Ta6NbBi (Pmm2) | r2SCAN | calculated VBM–CBM gap: 0.00 eV
monoclinic CrPdSe$_3$ (P2$_1$/m, No. 11) | r²SCAN+rVV10 | ρ: 6.68 g/cm^3 | energy above the convex hull of competing phases: 66 meV atom⁻¹ | E$_{coh}$: 3.78 eV per atom | DOS(E$_F$): 0.39 per eV per atom